{"compound": "orthorhombic perovskite LaCrO₃", "system": "at 300 K", "method": "r2SCAN+U", "upper cut-off frequency enclosing 50% of the integrated spectral thermal conductivity κ(ω) [cm⁻¹]": 60, "upper cut-off frequency enclosing 90% of the integrated spectral thermal conductivity κ(ω) [cm⁻¹]": 272}